Simulation summary

the reaction PtF6(g) + 3 SiH(CH3)3(g) → Pt(s) + 3 SiF(CH3)3(g) + 3 HF(g); r²SCAN+rVV10//rev-vdW-DF2 (remark: this method missed its lab check, putting depositions too far uphill); electronic reaction energy: -13.19 eV; reaction free energy with each gas at 1 bar (200 °C): -14.31 eV; reaction free energy with each gas at 1 bar (300 °C): -14.57 eV; reaction free energy with each gas at 1 bar (400 °C): -14.84 eV
the reaction Co(tmeda)Cl2(g) + 3 Al(C2H5)3(g) → CoAl(s) + 2 AlCl(g) + 11 C2H4(g) + 2 HCN(g) + 15/2 H2(g), tmeda: tetramethylethylenediamine; rev-vdW-DF2 (remark: this method missed its lab check, putting depositions too far uphill); electronic reaction energy: 13.52 eV; reaction free energy with each gas at 1 bar (200 °C): -0.95 eV; reaction free energy with each gas at 1 bar (300 °C): -3.47 eV; reaction free energy with each gas at 1 bar (400 °C): -5.98 eV
the reaction Zr(CH3O)(MeCp)2(CH3)(g) + 3 SiH2I2(g) → ZrSi2(s) + MeCpH(g) + cyclo[C(CH2)CHCHCHCH](g) + SiI4(g) + 1/2 C2H4(g) + HCHO(g) + 3 H2(g) + 2 HI(g), MeCpH: 1-methylcyclopentadiene; RPBE//rev-vdW-DF2 (remark: this method missed its lab check, putting depositions too far uphill); electronic reaction energy: 5.05 eV; reaction free energy with each gas at 1 bar (200 °C): 1.24 eV; reaction free energy with each gas at 1 bar (300 °C): 0.56 eV; reaction free energy with each gas at 1 bar (400 °C): -0.12 eV
the reaction Ni(iPr-dad)2(g) + 1/2 [Al(N(CH3)2)3]2(g) → NiAl(s) + 2 iPr-dad(g) + 3/2 HN(CH3)2(g) + 3/2 CH3NCH2(g), iPr-dad: 1,4-diisopropyl-1,4-diazabutadiene; r²SCAN+rVV10//rev-vdW-DF2 (remark: this method missed its lab check, putting depositions too far uphill); electronic reaction energy: 3.33 eV; reaction free energy with each gas at 1 bar (200 °C): -0.04 eV; reaction free energy with each gas at 1 bar (300 °C): -0.69 eV; reaction free energy with each gas at 1 bar (400 °C): -1.33 eV
reaction [Cu(Me-amd)]2(g) → 2 Cu(s) + 7/2 C(s) + 2 N2(g) + 9/2 CH4(g), Me-amd: N,N'-dimethylacetamidinate; r²SCAN+rVV10//rev-vdW-DF2 (remark: this method missed its lab check, putting depositions too far uphill); electronic reaction energy: -4.01 eV; reaction free energy with each gas at 1 bar (200 °C): -8.01 eV; reaction free energy with each gas at 1 bar (300 °C): -8.75 eV; reaction free energy with each gas at 1 bar (400 °C): -9.47 eV
reaction Rh(CH2CHCHCH2)Cp(g) + 1/2 CH3OH(g) → Rh(s) + CpH(g) + CH2CHCHCH2(g) + 1/2 HCHO(g); optB88-vdW//rev-vdW-DF2 (remark: this method missed its lab check, putting depositions too far uphill); electronic reaction energy: 0.33 eV; reaction free energy with each gas at 1 bar (200 °C): -0.62 eV; reaction free energy with each gas at 1 bar (300 °C): -0.80 eV; reaction free energy with each gas at 1 bar (400 °C): -0.98 eV
reaction Ir(C2H4)2Cp(g) + 9/8 NH3(g) → Ir(s) + 7/8 CpH(g) + 7/4 C2H4(g) + 9/8 HCN(g) + 3/2 H2(g); r²SCAN+rVV10//rev-vdW-DF2 (remark: this method missed its lab check, putting depositions too far uphill); electronic reaction energy: 2.59 eV; reaction free energy with each gas at 1 bar (200 °C): -0.10 eV; reaction free energy with each gas at 1 bar (300 °C): -0.56 eV; reaction free energy with each gas at 1 bar (400 °C): -1.02 eV
reaction Co(acac)2(g) + 2 SiH4(g) → CoSi2(s) + 2 CH3CCH(g) + 2 HCHO(g) + 2 CO(g) + 5 H2(g), acac: acetylacetonate; RPBE//rev-vdW-DF2 (remark: this method missed its lab check, putting depositions too far uphill); electronic reaction energy: 5.80 eV; reaction free energy with each gas at 1 bar (200 °C): -0.56 eV; reaction free energy with each gas at 1 bar (300 °C): -1.71 eV; reaction free energy with each gas at 1 bar (400 °C): -2.86 eV
net deposition reaction TiI4 (g) + 4 SiH3CH3 (g) -> TiSi2 (s) + 2 SiI2 (g) + 4 H2 (g) + 4 CH4 (g); optB88-vdW//rev-vdW-DF2 (remark: this method missed its lab check, putting depositions too far uphill); electronic reaction energy: 1.84 eV; reaction free energy with each gas at 1 bar (200 °C): -0.87 eV; reaction free energy with each gas at 1 bar (300 °C): -1.42 eV; reaction free energy with each gas at 1 bar (400 °C): -1.97 eV
conversion of one Ni(CH2CHCH2)2(g) with 12 N2O(g) to Ni(s), releasing 6 CO2(g), 5 H2(g) and 12 N2(g); r²SCAN+rVV10//rev-vdW-DF2 (remark: this method missed its lab check, putting depositions too far uphill); electronic reaction energy: -28.89 eV; reaction free energy with each gas at 1 bar (200 °C): -36.66 eV; reaction free energy with each gas at 1 bar (300 °C): -38.00 eV; reaction free energy with each gas at 1 bar (400 °C): -39.37 eV
the reaction TaH3Cp2(g) + Si2Cl6(g) + 19/6 H2(g) → TaSi2(s) + 10/3 CH3CCH(g) + 6 HCl(g); RPBE//rev-vdW-DF2 (remark: this method missed its lab check, putting depositions too far uphill); electronic reaction energy: 6.90 eV; reaction free energy with each gas at 1 bar (200 °C): 3.33 eV; reaction free energy with each gas at 1 bar (300 °C): 2.58 eV; reaction free energy with each gas at 1 bar (400 °C): 1.85 eV
gas–solid reaction 5 Mo(C6H6)2(g) + 3 SiCl4(g) + 6 H2(g) → Mo5Si3(s) + 10 C6H6(g) + 12 HCl(g); RPBE//rev-vdW-DF2 (remark: this method missed its lab check, putting depositions too far uphill); electronic reaction energy: -3.98 eV; reaction free energy with each gas at 1 bar (200 °C): -10.18 eV; reaction free energy with each gas at 1 bar (300 °C): -11.48 eV; reaction free energy with each gas at 1 bar (400 °C): -12.77 eV